Computed values

Task: estimate the r²SCAN + spin-orbit coupling result for rhombohedral silver(I) orthoborate in R32 (r2SCAN-optimized geometry) (remark: the lattice has imaginary phonons at 295 K in one or more functionals).
Answer: G/A (ballistic) across (0001) 0.0622 ×10¹⁵ S/m², G/A (ballistic) across (10-10) 0.0579 ×10¹⁵ S/m², G/A (ballistic) across (11-20) 0.0581 ×10¹⁵ S/m² and G/A (ballistic) across (10-11) 0.0620 ×10¹⁵ S/m²

Q: What does GGA-PBEsol give for CaMgPb in Pnma (r2SCAN structure, axes b < a < c) (remark: its Fermi surface is small, so slight doping could change this greatly)?
A: The G/A (ballistic) across (111) is 0.0482 ×10¹⁵ S/m².

Task: estimate the HSE06 result for orthorhombic intermetallic Y3Pt2Ga9 in Immm (r²SCAN geometry, a < b < c setting).
Answer: G/A (ballistic) across (001) 0.247 ×10¹⁵ S/m², G/A (ballistic) across (100) 0.432 ×10¹⁵ S/m², G/A (ballistic) across (010) 0.388 ×10¹⁵ S/m², G/A (ballistic) across (110) 0.427 ×10¹⁵ S/m², G/A (ballistic) across (101) 0.415 ×10¹⁵ S/m² and G/A (ballistic) across (011) 0.358 ×10¹⁵ S/m²

Q: What does GGA-PBEsol give for hcp elemental thallium (r2SCAN-optimized geometry)?
A: The G/A (ballistic) across (0001) is 0.793 ×10¹⁵ S/m², the G/A (ballistic) across (10-10) is 0.611 ×10¹⁵ S/m², the G/A (ballistic) across (11-20) is 0.578 ×10¹⁵ S/m² and the G/A (ballistic) across (10-11) is 0.663 ×10¹⁵ S/m².